crystal & space group & case & theory & remark & result \\
\hline
BaCa3Se4 & No. 194 & Ca_i^{0} center, 48-atom cell, chemical potentials of the pure elements & LDA & doubtful: it includes the strain energy of another functional's geometry & formation energy 2.62 eV \\
Ba2AuP & No. 139 & - & r2SCAN & - & lattice constant a 5.570 Å; lattice constant c 7.875 Å; density 6.832 g/cm³; mean distance to the nearest neighbour 3.410 Å; mean distance from P to its 8 nearest neighbours 3.410 Å \\
Th2Ge & - & thin film exposing the (101) face, approximately 12 Å thick, with Zn on the outermost Ge sites & r2SCAN & - & density of states within about 0.2 eV of the Fermi level 1.075 states/eV per atom \\
BaSr2Au6 & No. 191 & (10-10) slab, 7.1 Å thick film & N12 & doubtful: it includes the strain energy of another functional's geometry & surface energy 0.68 J/m2 \\
PdNiIn2Bi & P3m1 & - & PBEsol & without LO-TO splitting & highest zone-center phonon 170 cm-1 \\
Ni4AuS8 & F-43m & neutral S vacancy (3-fold site), 26-atom cell & r2SCAN & - & mean outward shift of the defect site's first shell of neighbours 0.089 Å; largest shift of a host atom 0.128 Å \\
Ca2BiF & No. 129 & - & SevenNet-0 (machine-learned potential) & - & volume 25.3 Å³/atom \\
Hf4VS8Se2 & Cm & - & r2SCAN+D3(BJ) & - & largest spin moment on one atom 1.115 μB \\
Ca3Au4Zn7 & No. 2 & Zn_Au^{0} center (5-fold site), 28-atom cell, chemical potentials of the pure elements & rev-vdW-DF2 & doubtful: it includes the strain energy of another functional's geometry & formation energy 0.91 eV \\
C14 Mg2Lu & P63/mmc & (10-10) surface, 5.1 Å film & PBEsol & - & work function 3.53 eV \\
WAs2 (tungsten diarsenide) & No. 12 & Au_W center, sublattice concentration 1/12 & rev-vdW-DF2 & - & density of states within about 0.4 eV of the Fermi level 0.436 states/eV per atom \\
Pd4Ni5 & I4/mmm & - & r2SCAN & - & density of states within about 0.2 eV of the Fermi level 1.133 states/eV per atom; spin polarisation near the Fermi level -77.77 %; largest spin moment on one atom 0.956 μB \\
RbInP & No. 12 & (010) slab, 10.4 Å thick film & r2SCAN & - & electron affinity 2.11 eV \\
Pd4Cu3In2 & C2/m & (100) surface, 8.0 Å film & HSE06 & - & calculated band gap 0.00 eV \\
Ca4CdAu3Zn8 & Cm & - & PBEsol & - & formation energy -0.39 eV/atom \\
AgCd2AlS4 & No. 121 & (100) slab, 8.6 Å thick film & HSE06 & - & calculated smallest direct gap 2.527 eV \\
Ga4N2PAs & No. 8 & (010) slab, 5.3 Å thick film & PBEsol & - & ionization potential 5.25 eV \\
MgCrO3 & R-3 & Ga substituting for Cr, 1 in 8 & PBEsol & - & substitution energy 0.64 eV \\
NbNi2Te2Se & No. 11 & - & r2SCAN+D3(BJ) & - & lattice constant a 7.429 Å; lattice constant b 3.565 Å; lattice constant c 9.999 Å; density 7.089 g/cm³; mean distance to the nearest neighbour 2.481 Å; β of the conventional cell 105.6 ° \\
YRhBi2 & No. 12 & - & PET-OMat-S (machine-learned potential) & - & lowest optical phonon at the zone centre (negative if imaginary) 29.11 cm⁻¹ \\
In3PAsSb & P-4m2 & neutral In vacancy (next to 2 As and 2 P), 24-atom cell, from the pure elements & r2SCAN+D3(BJ) & doubtful: it includes the strain energy of another functional's geometry & formation energy 4.26 eV \\
VRh2 & No. 62 & - & PBEsol & - & bulk modulus 265 GPa \\
CoAl6Ge2 & No. 189 & (10-10) slab, 11.5 Å thick film & SOGGA & doubtful: it includes the strain energy of another functional's geometry & surface energy 1.02 J/m2 \\
Ag3Cu2Al2 & No. 160 & Rh_Cu center (next to 6 Ag and 6 Cu), sublattice concentration 1/8 & PBEsol & - & substitution energy 0.19 eV \\